DFT results

When rocksalt PbS (at p = 1 GPa) is calculated with AM05, the mean electron mass is 0.14 m_e. In the lab, PbS (halite, Fm-3m) at ambient pressure shows an electron mass of 0.16 m_e (density-of-states). When Ba2TiRuO6 [#123] is calculated with HSE06, the largest spin moment on one atom is 0.580 μB.